Calculated properties

Crystal & Symmetry & System & Method & Remark & Result \\
\hline
rhombohedral TiIr2RhAl4 & #166 & (11-20) slab, 10.7 Å film & LDA & not the ground state & density of states within about 0.2 eV of the Fermi level 0.615 states/eV per atom; spin polarisation near the Fermi level 15.33 %; largest spin moment on one atom 0.808 μB \\
cubic HfMn4Ga & #216 & neutral Hf monovacancy, 24-atom cell & r2SCAN & doubtful: the cell may not be fully relaxed & density of states within about 0.4 eV of the Fermi level 1.056 states/eV per atom; spin polarisation near the Fermi level 14.77 %; net spin moment of the cell 31.07 μB; largest spin moment on one atom 2.570 μB \\
Cu4Ge & I4/m & - & HSE06 & - & density of states within about 0.4 eV of the Fermi level 0.200 states/eV per atom \\
Cd2HgZn3S6 & Pm & - & MACE-MPA-0 (machine-learned potential) & - & formation energy -0.62 eV/atom \\
IrZnGa & P-62m & - & r2SCAN & - & density of states within about 0.2 eV of the Fermi level 0.344 states/eV per atom \\
orthorhombic YMn2PN & #63 & (100) slab, 3.6 Å film & PBEsol & doubtful & density of states within about 0.2 eV of the Fermi level 0.745 states/eV per atom \\
Co3Pt4Cu & P4/mmm & - & EAM (force field) & without LO-TO splitting & highest zone-center phonon frequency 245 cm-1 \\
tetragonal WMoGe4 & #123 & - & r2SCAN & - & volume 15.0 Å³/atom \\